Calculated properties

Calculations on PhEt adsorbed on Mo(111) (PhEt: ethylbenzene) with rev-vdW-DF2 yield a nearest surface Mo distance from adsorbate C of 2.28 Å, a nearest surface Mo distance from adsorbate H of 2.10 Å, a maximum C–C bond distance in the adsorbate of 1.52 Å and a C–H bond length in the adsorbate of 1.16 Å.